Computed values

Task: estimate the r²SCAN result for HfTiN2 (P-3m1).
Answer: lattice constant a 3.105 Å, lattice constant c 15.15 Å, density 10.01 g/cm³, mean distance to the nearest neighbour 2.186 Å and shortest distance between two atoms 2.150 Å

Task: estimate the r2SCAN+rVV10 result for Al substituting for Pt in MgPtIn4 (I4/mcm) (1 in 4).
Answer: density of states within about 0.4 eV of the Fermi level 0.278 states/eV per atom

Task: estimate the HISS result for the YO₂(010) surface (C2/m) (film 3.7 angstroms in thickness) (remark: doubtful: it includes the strain energy of another functional's geometry).
Answer: surface energy 1.34 J/m2

Q: What does r2SCAN+D3(BJ)-ATM give for Rb₄K₈Tl₄SeCl₁₅ (Cm)?
A: The largest spin moment on one atom is 0.576 μB.

Task: estimate the SCAN result for ScInAl₄N₆ (Cm) (remark: doubtful: it includes the strain energy of another functional's geometry).
Answer: energy of mixing from ScAl2N3 and InAl2N3 in the Cm structure 0.413 meV/atom

Q: What does PBEsol+DMFT give for MgNiAu6 (P4/mmm)?
A: The largest lasting moment of a d shell in the paramagnet is 0.531 μB and the largest instantaneous moment of a d shell is 0.994 μB.

Task: estimate the r2SCAN+D3(BJ) result for a neutral Ti-on-Zr antisite defect (site 2 of 2) in a sheet of Zr₂TiPdTe₈ (vs. pure elements, 36 atoms/cell).
Answer: formation energy 0.71 eV

Task: estimate the MS1 result for Sn-site As in BaIn₂Ir₄Sn₄ (I4̄2m) (substituted fraction x = 1/12) (remark: doubtful: it includes the strain energy of another functional's geometry).
Answer: substitution energy 0.03 eV

Q: What does HSE give for the RhNiCuZn(110) surface (F4̄3m) (film 4.1 angstroms in thickness)?
A: The density of states within about 0.2 eV of the Fermi level is 0.296 states/eV per atom, the spin polarisation near the Fermi level is -3.17 % and the largest spin moment on one atom is 0.998 μB.

Q: What does HSE give for N-site S (site 2 of 2) in Ta₂WCN₂ (P1) (substituted fraction x = 1/12)?
A: The substitution energy is 3.49 eV.

Task: estimate the WC result for RuPdP (F4̄3m) (remark: doubtful: it includes the strain energy of another functional's geometry).
Answer: formation energy -0.50 eV/atom

Task: estimate the GGA-PBEsol result for Ir substituting for Fe (6-fold site) in Fe3O4 (I41/amd) (1 in 12).
Answer: density of states within about 0.4 eV of the Fermi level 0.919 states/eV per atom, spin polarisation near the Fermi level -38.57 %, net spin moment of the cell 46.8 μB and largest spin moment on one atom 3.700 μB

Task: estimate the r²SCAN result for Zr₆MnSnPb (P6̄).
Answer: bulk modulus 108 GPa

Task: estimate the BLYP result for a neutral Ru-on-Si antisite defect in Hf₂RuSi₂ (P4/mbm) (vs. pure elements, 30 atoms/cell) (remark: doubtful: it includes the strain energy of another functional's geometry).
Answer: formation energy 1.74 eV

Task: estimate the GGA-PBEsol result for Ni₅Ga₂Si (I4/mmm) (remark: without LO-TO splitting).
Answer: highest zone-center phonon 305 cm-1

Q: What does WC give for the ordered Ba₀.₅Sr₀.₅(101̄0) surface (P3̄m1) (film 3.7 angstroms in thickness) (remark: doubtful)?
A: The density of states within about 0.2 eV of the Fermi level is 2.529 states/eV per atom.

Q: What does GGA-PBEsol give for Mg6Rh2Pd (P-3m1)?
A: The elastic constant C33 is 158.3 GPa, the elastic constant C44 is 34.57 GPa, the Poisson's ratio (Hill average) is 0.290, the longitudinal speed of sound in a polycrystal is 5.141 km/s, the transverse speed of sound in a polycrystal is 2.797 km/s and the elastic Debye temperature is 364.4 K.

Task: estimate the HSE result for a neutral N self-interstitial in ordered Hf₀.₃₇₅Zr₀.₃₇₅Ti₀.₂₅N (Cm) (vs. pure elements, 48 atoms/cell) (remark: doubtful: it includes the strain energy of another functional's geometry).
Answer: formation energy 2.81 eV

Task: estimate the r²SCAN result for Se substituting for Br in a sheet of CaOBr (1 in 8) (remark: doubtful).
Answer: ionization potential 6.97 eV

Q: What does DD-r2SCANH give for Se substituting for Ge in Ge2N2O (Cm) (1 in 12)?
A: The calculated widest gap near the Fermi level is 4.471 eV and the calculated gap between filled and empty levels is 4.471 eV.

Q: What does DFT-LDA give for the Ta₂Ru₃(110) surface (I4/mmm) (film 4.5 angstroms in thickness) (remark: doubtful)?
A: The density of states within about 0.2 eV of the Fermi level is 0.856 states/eV per atom.

Task: estimate the r²SCAN result for CaZn₃Ta₄N₄O₈ (P4̄2m).
Answer: formation energy -1.86 eV/atom

Q: What does r²SCAN give for Ga-site Ti in alpha-Ga₂O₃ (substituted fraction x = 1/16) (remark: doubtful: the run may have ended in a false, metastable or unconverged electronic or spin state)?
A: The net spin moment of the cell is 0.926 μB and the largest spin moment on one atom is 0.699 μB.

Task: estimate the r²SCAN result for the Ti₄SnN₂O(112̄0) surface (P6̄m2) (film 4.6 angstroms in thickness).
Answer: calculated band gap 0.00 eV